First-principles data

pyrite-type SiAs2 (Pa-3) was studied in PBE+D3(BJ), where its density of electronic states g(E) within roughly 0.4 eV on either side of the Fermi level equals 0.202 states/eV per atom.
Within DFT (PBEsol), Si6C5Ge (No. 146) is found to have a lattice parameter along the a axis of 5.561 Å and a cell length c of 15.85 Å.